Relaxed structures from a DFT study of Fe on Ga's site at the As core of the Lomer edge dislocation in GaAs (F-43m)

They can include metastable forms and reference structures, such as a clean host or a free molecule. Learned potentials proposed many of the starting structures, and made any amorphous part.

The defect in the dipole's cell (As280FeGa279, charge +1, net moment 4 μB), relaxed in r2SCAN:
560
Lattice="19.9079 -20.1493 -2.0116 19.9108 20.1493 1.9971 0 0 16.0337" pbc="T T T"
Ga 19.944 -18.002 -0.008
As 22.039 -16.565 -0.01
As 18.066 -16.509 -0.009
Ga 24.433 -12.285 -0.01
Ga 20.442 -12.249 -0.009
Ga 16.548 -12.139 -0.008
Ga 12.63 -11.977 -0.006
As 26.512 -10.886 -0.01
As 18.534 -10.751 -0.008
As 22.455 -10.812 -0.01
As 10.613 -10.674 -0.005
As 14.638 -10.676 -0.008
Ga 8.626 -6.673 -0.002
Ga 12.598 -6.675 -0.007
Ga 16.504 -6.562 -0.008
Ga 20.375 -6.474 -0.008
Ga 24.383 -6.468 -0.01
Ga 28.472 -6.38 -0.012
Ga 32.583 -6.381 -0.012
As 10.615 -5.363 -0.004
As 6.722 -5.224 -0.002
As 14.506 -5.224 -0.006
As 18.361 -5.035 -0.007
As 22.324 -5.024 -0.008
As 26.361 -4.975 -0.01
As 34.693 -4.976 -0.012
As 30.528 -4.857 -0.012
Ga 9.393 -1.24 -0.004
Ga 11.828 -1.243 -0.002
Ga 5.547 -0.823 -0.002
Ga 15.68 -0.822 -0.005
Ga 1.535 -0.742 -0.001
Ga 19.702 -0.736 -0.004
Ga 23.752 -0.679 -0.004
Ga 37.319 -0.697 -0.014
Ga 27.828 -0.637 -0.024
Ga 33.23 -0.618 -0.012
As 19.55 -19.403 1.996
Ga 18.29 -15.094 1.995
Ga 22.257 -15.142 1.995
As 20.327 -13.672 1.995
As 24.346 -13.739 1.994
As 16.475 -13.515 1.996
Ga 18.536 -9.358 1.996
Ga 22.459 -9.367 1.994
Ga 26.503 -9.395 1.994
Ga 10.613 -9.331 1.999
Ga 14.63 -9.331 1.996
As 8.606 -8.014 2.002
As 12.624 -8.017 1.997
As 16.581 -7.931 1.997
As 20.475 -7.897 1.995
As 24.467 -7.928 1.994
As 28.514 -7.877 1.993
Ga 10.608 -4.033 2
Ga 6.837 -3.863 2.003
Ga 14.386 -3.864 1.998
Ga 18.166 -3.623 1.996
Ga 22.141 -3.59 1.995
Ga 26.23 -3.519 1.993
Ga 34.828 -3.52 1.992
Ga 30.528 -3.363 1.993
As 8.787 -2.516 1.999
As 12.437 -2.517 2.004
As 5.114 -2.214 2.002
As 16.113 -2.214 1.999
As 20.055 -2.145 1.997
As 24.069 -2.111 1.994
As 36.989 -2.116 1.99
As 28.23 -2.023 1.996
As 32.827 -2.022 1.991
Ga 8.181 1.907 2.001
Ga 13.046 1.905 2.002
Ga 4.05 2.098 2.003
Ga 17.186 2.096 1.999
Fe 25.082 2.134 1.997
Ga 21.227 2.169 1.997
Ga 35.913 2.211 1.989
Ga 28.755 2.665 1.994
Ga 32.243 2.69 1.992
As 10.616 3.103 2.001
As 6.238 3.465 2
As 14.995 3.459 2.002
As 19.109 3.584 2
As 23.128 3.655 2
As 26.695 3.89 1.994
As 34.27 3.938 1.991
As 30.492 4.272 1.992
Ga 8.601 7.716 2.001
Ga 12.633 7.716 2.001
Ga 16.706 7.861 2.001
Ga 20.696 7.9 1.998
Ga 24.593 8.008 1.996
Ga 28.506 8.17 1.994
As 10.617 9.24 2.001
As 14.629 9.262 2
As 18.684 9.335 2
As 22.607 9.395 1.997
As 26.502 9.474 1.996
Ga 24.636 13.585 1.997
Ga 16.762 13.679 1.999
Ga 20.768 13.672 1.998
As 18.82 15.122 1.998
As 22.781 15.111 1.997
Ga 19.948 -18.002 4
As 22.042 -16.565 3.999
As 18.072 -16.509 4
Ga 24.433 -12.285 3.998
Ga 20.442 -12.249 3.999
Ga 16.547 -12.139 4
Ga 12.63 -11.978 4
As 26.512 -10.886 3.998
As 18.534 -10.751 4
As 22.455 -10.812 3.998
As 10.611 -10.677 4.001
As 14.637 -10.677 4
Ga 8.626 -6.673 4.006
Ga 12.598 -6.676 4.001
Ga 16.504 -6.562 4
Ga 20.375 -6.473 3.999
Ga 24.384 -6.468 3.998
Ga 28.472 -6.38 3.998
Ga 32.583 -6.381 3.997
As 10.615 -5.364 4.004
As 6.721 -5.224 4.007
As 14.506 -5.225 4.002
As 18.36 -5.035 4
As 22.324 -5.023 3.998
As 26.361 -4.975 3.998
As 34.693 -4.976 3.996
As 30.529 -4.857 3.997
Ga 9.393 -1.24 4.004
Ga 11.828 -1.243 4.006
Ga 5.547 -0.823 4.007
Ga 15.68 -0.822 4.002
Ga 1.535 -0.742 4.007
Ga 19.705 -0.735 3.997
Ga 23.754 -0.678 3.992
Ga 37.319 -0.697 3.994
Ga 27.824 -0.636 4.016
Ga 33.229 -0.618 3.995
As 7.745 0.526 4.005
As 13.483 0.522 4.007
As 3.672 0.695 4.007
As 17.561 0.693 4.004
As 21.601 0.755 3.998
As 25.675 0.823 3.989
As 35.426 0.821 3.994
As 29.282 1.335 3.999
As 31.767 1.348 3.995
Ga 10.616 4.632 4.005
Ga 6.402 4.908 4.005
Ga 14.827 4.904 4.005
Ga 18.881 5.006 4.004
Ga 22.837 5.059 3.994
Ga 26.666 5.293 3.99
Ga 34.372 5.309 3.995
Ga 30.52 5.575 3.994
As 8.581 6.21 4.005
As 12.65 6.209 4.005
As 16.792 6.406 4.005
As 20.805 6.482 4.007
As 24.661 6.633 4
As 28.507 6.829 3.993
As 32.53 6.837 3.993
Ga 10.618 10.745 4.005
Ga 14.641 10.752 4.004
Ga 18.683 10.78 4.004
Ga 22.605 10.788 4.002
Ga 26.51 10.819 3.999
As 16.676 12.219 4.004
As 20.666 12.248 4.002
As 24.559 12.217 4.001
As 12.631 12.271 4.004
Ga 22.975 16.523 4.001
Ga 19.008 16.553 4.002
As 21.089 18.002 4
As 19.551 -19.402 6.005
Ga 18.292 -15.094 6.004
Ga 22.258 -15.141 6.003
As 20.329 -13.671 6.003
As 24.347 -13.739 6.002
As 16.477 -13.514 6.005
Ga 18.536 -9.358 6.004
Ga 22.459 -9.367 6.002
Ga 26.503 -9.395 6.002
Ga 10.612 -9.334 6.006
Ga 14.63 -9.332 6.004
As 8.606 -8.015 6.01
As 12.624 -8.018 6.005
As 16.581 -7.931 6.004
As 20.475 -7.897 6.003
As 24.467 -7.929 6.002
As 28.514 -7.878 6.002
Ga 10.608 -4.034 6.008
Ga 6.836 -3.864 6.011
Ga 14.385 -3.865 6.006
Ga 18.165 -3.622 6.003
Ga 22.136 -3.59 6
Ga 26.227 -3.521 6.003
Ga 34.829 -3.52 6
Ga 30.534 -3.368 6.005
As 8.787 -2.516 6.007
As 12.437 -2.518 6.012
As 5.114 -2.214 6.011
As 16.112 -2.214 6.007
As 20.053 -2.143 6.002
As 24.067 -2.11 5.999
As 36.99 -2.116 5.998
As 28.236 -2.035 6.012
As 32.829 -2.021 6
Ga 8.181 1.908 6.009
Ga 13.043 1.905 6.01
Ga 4.052 2.098 6.011
Ga 17.178 2.096 6.007
Ga 21.197 2.148 6.005
Ga 25.136 2.194 6.002
Ga 35.923 2.209 5.998
Ga 28.794 2.679 5.998
Ga 32.261 2.684 5.999
As 10.615 3.103 6.009
As 6.239 3.465 6.009
As 14.99 3.459 6.01
As 19.099 3.581 6.008
As 23.076 3.637 5.998
As 26.77 3.93 6
As 34.282 3.937 5.999
As 30.525 4.279 6
Ga 8.601 7.716 6.009
Ga 12.633 7.715 6.009
Ga 16.707 7.86 6.009
Ga 20.696 7.9 6.011
Ga 24.593 8.009 6.006
Ga 28.504 8.166 5.999
As 10.617 9.24 6.009
As 14.63 9.261 6.009
As 18.684 9.335 6.01
As 22.607 9.395 6.006
As 26.503 9.474 6.003
Ga 24.636 13.585 6.005
Ga 16.762 13.679 6.008
Ga 20.768 13.672 6.007
As 18.82 15.122 6.006
As 22.781 15.111 6.005
Ga 19.948 -18.002 8.009
As 22.042 -16.565 8.007
As 18.073 -16.509 8.008
Ga 24.433 -12.285 8.006
Ga 20.442 -12.249 8.008
Ga 16.549 -12.138 8.009
Ga 12.633 -11.976 8.011
As 26.512 -10.886 8.006
As 22.455 -10.812 8.007
As 10.615 -10.673 8.012
As 14.639 -10.675 8.009
As 18.535 -10.75 8.009
Ga 8.626 -6.674 8.014
Ga 12.597 -6.678 8.009
Ga 16.504 -6.562 8.008
Ga 20.375 -6.473 8.006
Ga 24.382 -6.469 8.007
Ga 28.472 -6.381 8.006
Ga 32.585 -6.383 8.007
As 10.616 -5.364 8.013
As 6.722 -5.225 8.015
As 14.505 -5.226 8.011
As 18.36 -5.034 8.008
As 22.324 -5.022 8.006
As 26.36 -4.977 8.007
As 34.693 -4.976 8.004
As 30.53 -4.86 8.008
Ga 9.393 -1.241 8.013
Ga 11.827 -1.243 8.015
Ga 5.547 -0.823 8.015
Ga 15.677 -0.823 8.011
Ga 1.536 -0.742 8.016
Ga 19.696 -0.741 8.009
Ga 23.733 -0.698 8.007
Ga 37.321 -0.697 8.003
Ga 27.827 -0.623 8.009
Ga 33.233 -0.619 8.004
As 7.745 0.526 8.013
As 13.481 0.522 8.015
As 3.673 0.695 8.015
As 17.557 0.692 8.011
As 21.59 0.746 8.009
As 25.627 0.816 8.013
As 35.429 0.821 8.002
As 29.284 1.346 8.005
As 31.772 1.348 8.004
Ga 10.616 4.632 8.013
Ga 6.403 4.908 8.013
Ga 14.827 4.904 8.014
Ga 18.882 5.003 8.012
Ga 22.852 5.049 8.005
Ga 26.679 5.304 8.005
Ga 34.374 5.309 8.003
Ga 30.527 5.579 8.004
As 8.582 6.21 8.013
As 12.651 6.209 8.013
As 16.793 6.405 8.014
As 20.814 6.472 8.011
As 24.666 6.631 8.008
As 28.516 6.837 8.006
As 32.536 6.84 8.003
Ga 10.619 10.744 8.013
Ga 14.641 10.752 8.013
Ga 18.683 10.78 8.014
Ga 22.606 10.788 8.011
Ga 26.51 10.818 8.009
As 16.676 12.218 8.012
As 20.667 12.248 8.011
As 24.56 12.216 8.009
As 12.632 12.27 8.013
Ga 22.975 16.523 8.009
Ga 19.008 16.554 8.01
As 21.089 18.002 8.009
As 19.551 -19.403 10.013
Ga 18.292 -15.094 10.013
Ga 22.258 -15.142 10.012
As 20.329 -13.671 10.012
As 24.347 -13.739 10.01
As 16.477 -13.514 10.014
Ga 18.536 -9.357 10.013
Ga 22.458 -9.367 10.011
Ga 26.503 -9.396 10.011
Ga 10.612 -9.333 10.018
Ga 14.631 -9.331 10.014
As 8.606 -8.015 10.019
As 12.624 -8.018 10.016
As 16.581 -7.93 10.014
As 20.476 -7.895 10.012
As 24.467 -7.929 10.011
As 28.514 -7.879 10.01
Ga 10.608 -4.033 10.017
Ga 6.836 -3.864 10.02
Ga 14.385 -3.865 10.014
Ga 18.164 -3.624 10.013
Ga 22.135 -3.595 10.012
Ga 26.226 -3.521 10.011
Ga 34.83 -3.521 10.008
Ga 30.532 -3.365 10.01
As 8.786 -2.516 10.016
As 12.437 -2.518 10.02
As 5.114 -2.215 10.019
As 16.111 -2.215 10.015
As 20.052 -2.146 10.013
As 24.063 -2.117 10.011
As 36.99 -2.116 10.007
As 28.228 -2.025 10.012
As 32.829 -2.022 10.008
Ga 8.181 1.907 10.017
Ga 13.042 1.905 10.018
Ga 4.052 2.098 10.02
Ga 17.177 2.095 10.016
Ga 21.193 2.144 10.014
Ga 25.13 2.207 10.015
Ga 35.923 2.209 10.006
Ga 28.794 2.682 10.009
Ga 32.262 2.685 10.009
As 10.615 3.103 10.018
As 6.239 3.465 10.017
As 14.99 3.459 10.019
As 19.098 3.58 10.017
As 23.07 3.638 10.014
As 26.771 3.933 10.011
As 34.283 3.937 10.008
As 30.527 4.28 10.009
Ga 8.601 7.716 10.018
Ga 12.633 7.715 10.017
Ga 16.708 7.859 10.017
Ga 20.7 7.894 10.016
Ga 24.593 8.007 10.013
Ga 28.509 8.171 10.011
As 10.618 9.239 10.017
As 14.631 9.26 10.017
As 18.687 9.331 10.017
As 22.608 9.394 10.015
As 26.503 9.472 10.013
Ga 24.637 13.585 10.014
Ga 16.762 13.68 10.016
Ga 20.768 13.672 10.015
As 18.821 15.122 10.014
As 22.781 15.111 10.013
Ga 19.948 -18.002 12.017
As 22.041 -16.565 12.016
As 18.072 -16.509 12.017
Ga 24.433 -12.285 12.015
Ga 20.442 -12.249 12.016
Ga 16.548 -12.138 12.018
Ga 12.63 -11.978 12.021
As 26.512 -10.886 12.015
As 18.534 -10.75 12.017
As 22.455 -10.812 12.015
As 10.612 -10.676 12.024
As 14.637 -10.676 12.018
Ga 8.626 -6.673 12.023
Ga 12.599 -6.675 12.018
Ga 16.504 -6.562 12.018
Ga 20.375 -6.472 12.018
Ga 24.382 -6.469 12.016
Ga 28.473 -6.381 12.014
Ga 32.584 -6.383 12.012
As 10.615 -5.364 12.021
As 6.722 -5.224 12.023
As 14.506 -5.224 12.02
As 18.361 -5.034 12.018
As 22.325 -5.022 12.019
As 26.361 -4.977 12.014
As 34.693 -4.976 12.013
As 30.53 -4.86 12.013
Ga 9.393 -1.241 12.021
Ga 11.827 -1.243 12.023
Ga 5.547 -0.823 12.023
Ga 15.677 -0.823 12.019
Ga 1.536 -0.742 12.024
Ga 19.696 -0.741 12.018
Ga 23.733 -0.698 12.015
Ga 37.321 -0.697 12.011
Ga 27.827 -0.623 12.015
Ga 33.233 -0.619 12.012
As 7.745 0.525 12.021
As 13.481 0.522 12.024
As 3.673 0.695 12.024
As 17.557 0.692 12.02
As 21.59 0.746 12.019
As 25.628 0.816 12.016
As 35.428 0.821 12.01
As 29.285 1.346 12.013
As 31.772 1.348 12.013
Ga 10.616 4.631 12.022
Ga 6.403 4.908 12.022
Ga 14.827 4.904 12.023
Ga 18.882 5.003 12.021
Ga 22.851 5.05 12.022
Ga 26.679 5.304 12.016
Ga 34.374 5.309 12.012
Ga 30.527 5.578 12.014
As 8.582 6.21 12.022
As 12.651 6.209 12.022
As 16.793 6.405 12.022
As 20.813 6.472 12.021
As 24.666 6.631 12.018
As 28.516 6.837 12.016
As 32.535 6.84 12.012
Ga 10.619 10.744 12.021
Ga 14.642 10.751 12.021
Ga 18.683 10.78 12.019
Ga 22.606 10.788 12.018
Ga 26.51 10.818 12.016
As 16.676 12.218 12.019
As 20.667 12.248 12.019
As 24.56 12.216 12.018
As 12.633 12.268 12.021
Ga 22.976 16.523 12.018
Ga 19.008 16.553 12.019
As 21.089 18.002 12.017
As 19.55 -19.403 14.021
Ga 18.29 -15.094 14.021
Ga 22.257 -15.142 14.02
As 20.327 -13.671 14.02
As 24.346 -13.739 14.019
As 16.475 -13.515 14.022
Ga 18.536 -9.358 14.021
Ga 22.459 -9.367 14.02
Ga 26.503 -9.396 14.019
Ga 10.613 -9.331 14.025
Ga 14.63 -9.331 14.022
As 8.606 -8.014 14.027
As 12.624 -8.017 14.023
As 16.581 -7.93 14.022
As 20.475 -7.897 14.021
As 24.467 -7.929 14.02
As 28.514 -7.878 14.019
Ga 10.609 -4.033 14.025
Ga 6.837 -3.863 14.028
Ga 14.386 -3.863 14.023
Ga 18.165 -3.622 14.023
Ga 22.138 -3.589 14.025
Ga 26.229 -3.521 14.018
Ga 34.829 -3.52 14.017
Ga 30.534 -3.367 14.015
As 8.787 -2.516 14.024
As 12.437 -2.517 14.029
As 5.114 -2.214 14.028
As 16.113 -2.214 14.024
As 20.053 -2.143 14.025
As 24.069 -2.11 14.024
As 36.989 -2.116 14.015
As 28.237 -2.034 14.011
As 32.829 -2.022 14.017
Ga 8.181 1.907 14.026
Ga 13.043 1.905 14.027
Ga 4.051 2.098 14.028
Ga 17.178 2.096 14.024
Ga 21.196 2.147 14.023
Ga 25.134 2.196 14.026
Ga 35.922 2.209 14.015
Ga 28.793 2.678 14.02
Ga 32.26 2.684 14.019
As 10.615 3.103 14.026
As 6.239 3.465 14.026
As 14.99 3.459 14.028
As 19.099 3.581 14.026
As 23.074 3.638 14.031
As 26.77 3.93 14.022
As 34.282 3.937 14.017
As 30.524 4.278 14.018
Ga 8.601 7.716 14.026
Ga 12.633 7.715 14.026
Ga 16.707 7.86 14.026
Ga 20.696 7.901 14.021
Ga 24.594 8.009 14.02
Ga 28.504 8.166 14.022
As 10.617 9.239 14.026
As 14.63 9.261 14.026
As 18.684 9.335 14.024
As 22.607 9.395 14.022
As 26.503 9.473 14.022
Ga 24.637 13.585 14.022
Ga 16.762 13.679 14.024
Ga 20.768 13.672 14.023
As 18.82 15.122 14.023
As 22.781 15.111 14.022
As 7.745 0.526 16.03
As 13.483 0.522 16.032
As 3.672 0.695 16.032
As 17.56 0.693 16.029
As 21.599 0.753 16.031
As 25.674 0.822 16.038
As 35.426 0.821 16.019
As 29.281 1.336 16.021
As 31.767 1.347 16.023
Ga 10.616 4.631 16.031
Ga 6.402 4.908 16.03
Ga 14.827 4.904 16.031
Ga 18.881 5.006 16.03
Ga 22.836 5.058 16.037
Ga 26.667 5.294 16.031
Ga 34.372 5.309 16.021
Ga 30.52 5.575 16.024
As 8.581 6.21 16.03
As 12.65 6.209 16.03
As 16.791 6.406 16.031
As 20.806 6.482 16.025
As 24.661 6.632 16.025
As 28.507 6.83 16.028
As 32.53 6.837 16.023
Ga 10.619 10.744 16.03
Ga 14.641 10.752 16.029
Ga 18.683 10.78 16.029
Ga 22.606 10.788 16.027
Ga 26.51 10.819 16.026
As 16.676 12.219 16.028
As 20.666 12.248 16.027
As 24.559 12.217 16.026
As 12.631 12.271 16.029
Ga 22.975 16.523 16.026
Ga 19.008 16.553 16.027
As 21.089 18.002 16.026
